Computed values

HSE06 on r2SCAN geometries gives an O atom (bonded to 2 In and 2 Zn; 3.59 Å from the defect) at interstitial H (charge +1; as a hydroxyl; nearest metals Zn at 2.4 Å, Ga at 2.4 Å, In at 2.4 Å, Zn at 2.6 Å and In at 2.7 Å) in a-In–Ga–Zn–O with cation ratio In:Ga:Zn = 2:1:3 (remark: such values missed their lab check; a learned potential made the glass; includes a lasting rearrangement of the glass) a quadrupole coupling C_Q of ¹⁷O of 6.42 MHz. HSE06 on r2SCAN geometries gives an O atom (bonded to 3 Ga; 2.39 Å from the defect) at an O vacancy (charge +2; the missing O was bonded to 3 Ga; nearest metals Ga at 1.9 Å, Ga at 2.2 Å, Ga at 2.9 Å, Ga at 3.0 Å and Ga at 3.2 Å) in amorphous Ga2O3 (remark: such values missed their lab check; a learned potential made the glass; includes a lasting rearrangement of the glass) a quadrupole coupling C_Q of ¹⁷O of 6.90 MHz. HSE06 on r2SCAN geometries predicts that an O atom (bonded to 1 In and 2 Ga; 3.37 Å from the defect) at interstitial H (charge +1; as a hydroxyl; nearest metals Zn at 2.3 Å, Zn at 2.6 Å, In at 2.7 Å, Ga at 2.7 Å and Zn at 2.7 Å) in a-InGaZnO4 cooled at a rate of 270 × 10¹² K/s (remark: such values missed their lab check; a learned potential made the glass) has a quadrupole coupling C_Q of ¹⁷O of 4.11 MHz. LAK on r2SCAN geometries predicts that an O atom (bonded to 2 In and 1 Ga; 2.96 Å from the defect) at an O vacancy (charge 0; the missing O was bonded to 3 In and 1 Zn; nearest metals In at 2.0 Å, In at 2.1 Å, Zn at 2.5 Å, In at 2.7 Å and Zn at 2.9 Å) in a-In–Ga–Zn–O with cation ratio In:Ga:Zn = 3:1:1 (remark: such values missed their lab check; a learned potential made the glass; it may ionize in a larger cell; the sign means little, as η is near 1) has a quadrupole coupling C_Q of ¹⁷O of -3.53 MHz. HSE06 on r2SCAN geometries predicts that an O atom (bonded to 2 In and 2 Ga; 3.89 Å from the defect) at an O vacancy (charge +2; the missing O was bonded to 2 In and 2 Zn; nearest metals Zn at 2.1 Å, In at 2.2 Å, In at 2.6 Å, Zn at 2.8 Å and Zn at 3.1 Å) in a-In–Ga–Zn–O with cation ratio In:Ga:Zn = 5:1:6 (remark: such values missed their lab check; a learned potential made the glass) has a quadrupole coupling C_Q of ¹⁷O of 2.80 MHz. r²SCAN predicts that an O atom (bonded to 4 Ga; 2.59 Å from the defect) at an O vacancy holding two H (charge +2; as one H on metal and a hydroxyl; the missing O was bonded to 2 Ga and 1 Zn; nearest metals Ga at 1.8 Å, Ga at 1.9 Å, Zn at 2.6 Å, Ga at 2.9 Å and Ga at 3.7 Å) in amorphous In-Ga-Zn oxide (In:Ga:Zn = 1:4:1) (remark: such values missed their lab check; a learned potential made the glass; the sign means little, as η is near 1) has a quadrupole coupling C_Q of ¹⁷O of 1.31 MHz and a field-gradient asymmetry η of 0.97. HSE06 on r2SCAN geometries gives an O atom (bonded to 2 In and 1 Zn; 1.77 Å from the defect) at interstitial H (charge -1; as a hydroxyl; nearest metals In at 2.6 Å, In at 2.8 Å, In at 2.8 Å, In at 2.8 Å and In at 3.2 Å) in amorphous indium zinc oxide with an atomic In:Zn ratio of 2:1 (remark: such values missed their lab check; a learned potential made the glass; it may ionize in a larger cell; metals trap two of the electrons, and in HSE06 such forms are almost never as stable as charge +1; includes a lasting rearrangement of the glass) a quadrupole coupling C_Q of ¹⁷O of -3.86 MHz. r²SCAN gives an O atom (bonded to 2 Ga and 1 Zn; 2.80 Å from the defect) at an O vacancy (charge +2; the missing O was bonded to 3 Ga; nearest metals Ga at 1.8 Å, Ga at 2.2 Å, Ga at 2.5 Å, Zn at 2.9 Å and Zn at 3.8 Å) in amorphous gallium zinc oxide with an atomic Ga:Zn ratio of 1:1 (remark: such values missed their lab check; a learned potential made the glass; includes a lasting rearrangement of the glass) a quadrupole coupling C_Q of ¹⁷O of 4.27 MHz and a field-gradient asymmetry η of 0.84. LAK on r2SCAN geometries gives an O atom (bonded to 2 In and 1 Ga; 3.09 Å from the defect) at an O vacancy (charge 0; the missing O was bonded to 3 In and 1 Ga; nearest metals Ga at 1.6 Å, In at 2.1 Å, In at 2.6 Å, In at 2.6 Å and Ga at 3.6 Å) in amorphous indium gallium oxide with an atomic In:Ga ratio of 1:1 (remark: such values missed their lab check; a learned potential made the glass) a quadrupole coupling C_Q of ¹⁷O of 4.70 MHz. LAK on r2SCAN geometries gives an O atom (bonded to 2 In and 2 Zn; 3.29 Å from the defect) at an O vacancy (charge 0; the missing O was bonded to 1 In and 3 Zn; nearest metals In at 2.1 Å, Zn at 2.2 Å, Zn at 2.5 Å, Zn at 2.7 Å and Zn at 3.1 Å) in amorphous In-Zn oxide (In:Zn = 1:5) (remark: such values missed their lab check; a learned potential made the glass; it may ionize in a larger cell) a quadrupole coupling C_Q of ¹⁷O of 3.26 MHz. r²SCAN predicts that an O atom (bonded to 4 In; 3.84 Å from the defect) at interstitial H (charge -1; as a hydroxyl; nearest metals In at 2.5 Å, In at 2.6 Å, In at 2.8 Å, In at 2.9 Å and In at 3.0 Å) in glassy In2O3 (remark: such values missed their lab check; a learned potential made the glass; it may ionize in a larger cell; metals trap two of the electrons, and in HSE06 such forms are almost never as stable as charge +1; includes a lasting rearrangement of the glass) has a quadrupole coupling C_Q of ¹⁷O of -1.71 MHz and a field-gradient asymmetry η of 0.47. HSE06 on r2SCAN geometries gives an O atom (bonded to 1 In and 3 Zn at 1.94 to 2.24 Å) in amorphous indium zinc oxide with an atomic In:Zn ratio of 1:2 (undefected host, quenched structure no. 5) (remark: such values missed their lab check; a learned potential made the glass) a quadrupole coupling C_Q of ¹⁷O of -1.53 MHz. r²SCAN predicts that an O atom (bonded to 2 Ga and 1 Zn at 1.81 to 1.92 Å) in amorphous gallium zinc oxide with an atomic Ga:Zn ratio of 5:1 (undefected host, quenched structure no. 7) (remark: such values missed their lab check; a learned potential made the glass) has a quadrupole coupling C_Q of ¹⁷O of 6.84 MHz and a field-gradient asymmetry η of 0.32. HSE06 on r2SCAN geometries gives an O atom (bonded to 4 Ga at 1.96 to 2.19 Å) in amorphous indium gallium oxide with an atomic In:Ga ratio of 1:5 (undefected host, quenched structure no. 3) (remark: such values missed their lab check; a learned potential made the glass) a quadrupole coupling C_Q of ¹⁷O of -2.12 MHz. HSE06 on r2SCAN geometries gives an O atom (bonded to 2 In and 1 Ga at 1.86 to 2.19 Å) in amorphous indium gallium oxide with an atomic In:Ga ratio of 3:1 (undefected host, quenched structure no. 5) (remark: such values missed their lab check; a learned potential made the glass) a quadrupole coupling C_Q of ¹⁷O of 4.14 MHz. HSE06 on r2SCAN geometries gives an O atom (neighbours Ga at 1.83 Å (which has 3 O), Ga at 1.85 Å (5 O), Ga at 1.89 Å (5 O); 2.56 Å from the defect) at an O vacancy holding two H (charge 0; as two H on metals; the missing O was bonded to 2 Ga and 1 Zn; nearest metals Zn at 1.7 Å, Ga at 1.9 Å, Ga at 2.1 Å, Ga at 3.1 Å and Zn at 3.3 Å) in a-In–Ga–Zn–O with cation ratio In:Ga:Zn = 1:2:1 (remark: such values missed their lab check; a learned potential made the glass) a quadrupole coupling C_Q of ¹⁷O of 5.14 MHz and a field-gradient asymmetry η of 0.37. LAK on r2SCAN geometries gives an O atom (neighbours In at 2.18 Å (which has 6 O), In at 2.19 Å (5 O), In at 2.21 Å (5 O), In at 2.36 Å (5 O); 3.35 Å from the defect) at an O vacancy holding one H (charge +1; as H on metal; the missing O was bonded to 1 In and 2 Zn; nearest metals Zn at 1.8 Å, Zn at 1.9 Å, In at 2.0 Å, In at 3.2 Å and In at 3.7 Å) in amorphous indium zinc oxide with an atomic In:Zn ratio of 5:1 (remark: such values missed their lab check; a learned potential made the glass; the sign means little, as η is near 1) a quadrupole coupling C_Q of ¹⁷O of 1.76 MHz and a field-gradient asymmetry η of 0.98. HSE06 on r2SCAN geometries gives an O atom (bonded to 3 Ga; 3.58 Å from the defect) at interstitial H (charge +1; as a hydroxyl; nearest metals Ga at 2.3 Å, Ga at 2.7 Å, In at 2.7 Å, Ga at 2.8 Å and Ga at 2.9 Å) in amorphous indium gallium oxide with an atomic In:Ga ratio of 1:2 (remark: such values missed their lab check; a learned potential made the glass; includes a lasting rearrangement of the glass) a quadrupole coupling C_Q of ¹⁷O of -5.16 MHz. HSE06 on r2SCAN geometries gives an O atom (bonded to 2 In and 1 Zn; 3.06 Å from the defect) at an O vacancy holding one H (charge +1; as H on metal; the missing O was bonded to 3 In; nearest metals In at 2.0 Å, In at 2.1 Å, In at 2.4 Å, Ga at 3.1 Å and Zn at 3.3 Å) in a-In–Ga–Zn–O with cation ratio In:Ga:Zn = 2:3:1 (remark: such values missed their lab check; a learned potential made the glass) a quadrupole coupling C_Q of ¹⁷O of 5.90 MHz. HSE06 on r2SCAN geometries predicts that an O atom (bonded to 2 Ga and 2 Zn; 2.41 Å from the defect) at an O vacancy holding two H (charge 0; as two H on metals; the missing O was bonded to 2 Ga and 2 Zn; nearest metals Ga at 2.2 Å, Ga at 2.4 Å, Zn at 2.5 Å, Zn at 2.6 Å and Ga at 3.6 Å) in amorphous Ga-Zn oxide (Ga:Zn = 2:1) (remark: such values missed their lab check; a learned potential made the glass) has a quadrupole coupling C_Q of ¹⁷O of 1.94 MHz. HSE06 on r2SCAN geometries predicts that an O atom (bonded to 2 In and 1 Ga; 3.11 Å from the defect) at an O vacancy with one H 3.6 Å away (charge -1; as H on metal; the missing O was bonded to 3 In and 1 Ga; the metals nearest to the vacant site are Zn at 1.5 Å, Ga at 1.6 Å, In at 2.5 Å, Zn at 2.8 Å and Zn at 3.5 Å) in amorphous In-Ga-Zn oxide (In:Ga:Zn = 3:1:2) (remark: such values missed their lab check; a learned potential made the glass; it may ionize in a larger cell; metals trap two of the electrons, and in HSE06 such forms are almost never as stable as charge +1) has a quadrupole coupling C_Q of ¹⁷O of 4.76 MHz. LAK on r2SCAN geometries gives an O atom (bonded to 4 In; to 3 In without the defect; 2.44 Å from the defect) at an O vacancy with one H 2.5 Å away (charge -1; as H on metal; the missing O was bonded to 4 In; the metals nearest to the vacant site are In at 1.9 Å, In at 2.0 Å, In at 2.0 Å, In at 2.4 Å and In at 3.7 Å) in a-In–Ga–Zn–O with cation ratio In:Ga:Zn = 4:1:1 (remark: such values missed their lab check; a learned potential made the glass; the structure isn't a minimum in HSE06; it may ionize in a larger cell; metals trap two of the electrons, and in HSE06 such forms are almost never as stable as charge +1; includes a lasting rearrangement of the glass) a quadrupole coupling C_Q of ¹⁷O of 2.76 MHz. r²SCAN predicts that an O atom (bonded to 1 Ga and 2 Zn; to 1 In, 1 Ga and 2 Zn without the defect; 2.88 Å from the defect) at an O vacancy with one H 4.3 Å away (charge -1; as H on metal; the missing O was bonded to 2 In and 2 Zn; the metals nearest to the vacant site are In at 1.7 Å, Zn at 1.9 Å, Zn at 2.0 Å, Zn at 2.6 Å and Zn at 3.3 Å) in a-In–Ga–Zn–O with cation ratio In:Ga:Zn = 1:1:2 (remark: such values missed their lab check; a learned potential made the glass; it may ionize in a larger cell; metals trap two of the electrons, and in HSE06 such forms are almost never as stable as charge +1; includes a lasting rearrangement of the glass) has a quadrupole coupling C_Q of ¹⁷O of -3.75 MHz and a field-gradient asymmetry η of 0.61. r²SCAN gives an O atom (of a hydroxyl; neighbours In at 2.10 Å (which has 5 O), Zn at 2.26 Å (5 O), In at 2.28 Å (5 O); H at 0.990 Å; 0.99 Å from the defect) at an O vacancy holding two H (charge +2; as one H on metal and a hydroxyl; the missing O was bonded to 3 In and 1 Zn; nearest metals In at 2.2 Å, In at 2.4 Å, Zn at 2.5 Å, In at 3.1 Å and In at 3.2 Å) in a-In–Ga–Zn–O with cation ratio In:Ga:Zn = 1:3:6 (remark: such values missed their lab check; a learned potential made the glass) a quadrupole coupling C_Q of ¹⁷O of -5.22 MHz and a field-gradient asymmetry η of 0.39. HSE06 on r2SCAN geometries gives an O atom (bonded to 4 In at 2.11 to 2.35 Å) in a-In–Ga–Zn–O with cation ratio In:Ga:Zn = 10:1:1 (undefected host, quenched structure no. 6) (remark: such values missed their lab check; a learned potential made the glass) a quadrupole coupling C_Q of ¹⁷O of 3.47 MHz. HSE06 on r2SCAN geometries gives an O atom (bonded to 1 Ga and 3 Zn at 1.90 to 2.25 Å) in a-In–Ga–Zn–O with cation ratio In:Ga:Zn = 1:1:4 (undefected host, quenched structure no. 5) (remark: such values missed their lab check; a learned potential made the glass; the sign means little, as η is near 1) a quadrupole coupling C_Q of ¹⁷O of -3.09 MHz. r²SCAN predicts that an O atom (bonded to 3 In and 1 Zn; 3.06 Å from the defect) at an O vacancy holding one H (charge +1; as H on metal; the missing O was bonded to 2 In and 1 Zn; nearest metals In at 2.0 Å, Zn at 2.1 Å, In at 2.1 Å, Zn at 2.9 Å and Ga at 3.6 Å) in a-In–Ga–Zn–O with cation ratio In:Ga:Zn = 2:1:2 (remark: such values missed their lab check; a learned potential made the glass) has a quadrupole coupling C_Q of ¹⁷O of -1.41 MHz and a field-gradient asymmetry η of 0.74. LAK on r2SCAN geometries gives an O atom (bonded to 1 In and 3 Zn; to 1 In and 2 Zn without the defect; 3.98 Å from the defect) at interstitial H (charge -1; as a hydroxyl; nearest metals Zn at 2.3 Å, Zn at 2.4 Å, Zn at 2.5 Å, Zn at 2.5 Å and Zn at 2.5 Å) in amorphous indium zinc oxide with an atomic In:Zn ratio of 1:3 (remark: such values missed their lab check; a learned potential made the glass; it may ionize in a larger cell; metals trap two of the electrons, and in HSE06 such forms are almost never as stable as charge +1; the sign means little, as η is near 1) a quadrupole coupling C_Q of ¹⁷O of 1.97 MHz. HSE06 on r2SCAN geometries gives an O atom (bonded to 1 In and 2 Ga; 2.22 Å from the defect) at interstitial H (charge -1; as H on metal; nearest metals In at 1.8 Å, In at 2.0 Å, Ga at 2.4 Å, Ga at 3.3 Å and Ga at 3.6 Å) in amorphous indium gallium oxide with an atomic In:Ga ratio of 2:1 (remark: such values missed their lab check; a learned potential made the glass; usually not the lowest form at this charge) a quadrupole coupling C_Q of ¹⁷O of 4.74 MHz. r²SCAN predicts that an O atom (of a hydroxyl; neighbours Ga at 1.99 Å (which has 5 O), In at 2.25 Å (6 O), In at 2.28 Å (6 O); H at 1.008 Å; 1.01 Å from the defect) at interstitial H (charge +1; as a hydroxyl; nearest metals In at 2.6 Å, In at 2.6 Å, Ga at 2.6 Å, Ga at 2.7 Å and In at 3.0 Å) in a-In–Ga–Zn–O with cation ratio In:Ga:Zn = 3:2:1 (remark: such values missed their lab check; a learned potential made the glass) has a quadrupole coupling C_Q of ¹⁷O of -4.21 MHz and a field-gradient asymmetry η of 0.74.